First-principles data

Compound & Symmetry & Method & μ_0M_s [T] & Spin polarisation at the Fermi level [%] \\
\hline
Ca1 Ga1 O6 Te1 & P$\bar{3}$1c & r2SCAN & 0.10 & -100 \\